Simulation summary

Formula & Space group & Functional & a-axis length [Å] & Lattice constant b [Å] & Unit-cell parameter c [Å] & Calculated density [g/cc] & Nearest-neighbor distance averaged over all atoms [Å] & Interaxial angle β in the conventional cell [deg] \\
\hline
PtTeSe4 & C2/m & rVV10 & 11.91 & 3.886 & 6.797 & 6.883 & 2.631 & 101.6 \\